Formula, Symmetry, Case, experiment, Functional, Remark, Electron work function [eV]
SrMoNiP2 (strontium molybdenum nickel phosphide), #119, "(1 0 0) face, t_film = 7.8 Å", -, HISS, -, 3.93
VTaC2 (vanadium tantalum carbide), #12, "(1 0 0) face, t_film = 12.9 Å", -, r2SCAN, -, 3.88
BaSc2S3 (barium scandium sulfide), #164, "(11-20) face, t_film = 3.8 Å", -, optB88-vdW, -, 2.50
intermetallic TaPt2, -, "(001) slab, ~8 Å thick ({11-20} of the parent hexagonal lattice), outermost Ta replaced by Nb", -, HSE03, -, 3.87
Mg2ZnN2 (magnesium zinc nitride), #12, "(1 0 0) face, t_film = 4.6 Å", -, PBEsol, doubtful, 4.10
Rh2CoCu2Al5, Amm2, "(010) surface, 6.3 Å film", -, r2SCAN, doubtful, 4.78
(1 0 0) intermetallic Hf2CoSn surface, #11, t_film = 16.3 Å, -, SG4, -, 4.16
(11-20) ruthenium surface, #166, t_film = 4.0 Å, "Ru (hexagonal close packed, P63/mmc): work function = 4.71 eV", AM05, -, 4.06
YScGe2 (yttrium scandium germanide), #26, "(0 1 0) face, t_film = 5.6 Å", -, PBEsol, -, 3.38
(11-20) calcium ruthenium trioxide surface, #167, t_film = 11.0 Å, -, PBEsol, -, 4.61
(1 1 0) intermetallic Zr2Al3 surface, #83, t_film = 4.7 Å, -, r2SCAN, -, 3.60
(1 1 0) intermetallic MgPtAgGa surface, #216, t_film = 6.7 Å, -, r2SCAN+SOC, -, 4.35
(10-10) intermetallic Mn2Fe3Al4 surface, #164, t_film = 3.5 Å, -, PBEsol, -, 4.08
BaPdP (barium palladium phosphide), #187, "(11-20) face, t_film = 8.3 Å", -, HSE06, -, 3.02
(1 1 0) intermetallic Sc8PdCu2 surface, #12, t_film = 4.5 Å, -, PBEsol, -, 3.09
(11-20) intermetallic BaRh2In surface, #166, t_film = 11.5 Å, -, HSE06, -, 3.14
Sc2InN (scandium indium nitride), -, "(10-10) slab, thickness ≈ 14 Å, indices referred to the ordered cell, Tl substituted for the outermost In", -, HSE06, -, 3.33
Fe2Pd8Ag, -, "(100) film, about 13 Å thick (on the ordered crystal's own axes), with Mn for the outermost Fe", -, PBEsol, -, 4.45
(0 0 1) intermetallic Ag8In surface, #139, t_film = 8.3 Å, -, HSEsol, -, 4.30
MoRh3Zn2, P4/mmm, "(101) surface, 8.2 Å film", -, PBEsol, -, 4.42
Y8IrZn2, C2/m, "(110) surface, 9.6 Å film", -, HSE06, -, 3.08
Fe2AlSi (iron aluminum silicide), #123, "(1 1 0) face, t_film = 7.9 Å", -, PBEsol, -, 4.92
intermetallic La2Pd6Al, -, "(10-10) slab, thickness ≈ 10 Å, indices referred to the ordered cell, Lu substituted for the outermost La", -, r2SCAN, -, 3.75
TaNbVW, F-43m, "(110) surface, 4.5 Å film", -, HISS+SOC, -, 4.65
intermetallic Rh3Ga, -, "(111) slab, thickness ≈ 13 Å, Pt substituted for the outermost Ga", -, rev-vdW-DF2, -, 5.55
(1 1 0) ordered Hf0.75Zr0.25C surface, #123, t_film = 11.6 Å, -, r2SCAN+rVV10+SOC, -, 4.19
intermetallic Pt4NiCu4, -, "(001) slab, with a thickness of about 7 Å, orientation given in the ordered crystal's own axes", -, WC, -, 5.00
GeSbTe3, -, "Se_Sb in a sheet, 1/8 substitution", -, v2-sregTM, -, 4.97
Sc4Au2CuGa, R-3m, "(11-20) surface, 9.4 Å film", -, HSE06, -, 3.71
ScAgSn, P63mc, "(10-10) surface, 15.8 Å film", -, HSE06, -, 4.54
(10-10) intermetallic Sr2Ag6In surface, #164, t_film = 15.9 Å, -, PBEsol, -, 2.89
intermetallic SrSc4Zn5, -, "(110) slab, thickness ≈ 7 Å, indices referred to the ordered cell, Ba substituted for the outermost Sr", -, vdW-DF3-opt1, -, 3.51